* orthorhombic potassium tetrafluoroberyllate (space group Pnma, #62): r2SCAN0 energy of formation -3.39 eV per atom
* trigonal lithium calcium phosphate (space group P31c, #159): r2SCAN meta-GGA energy of formation -2.92 eV per atom
* hexagonal CaCdSn (space group P$\bar{6}$2m, #189): r2SCAN meta-GGA energy of formation -0.58 eV per atom
* tetragonal BeGe$_{2}$N$_{4}$Zn (space group P$\bar{4}$2m, #111): r2SCANh energy of formation -0.50 eV per atom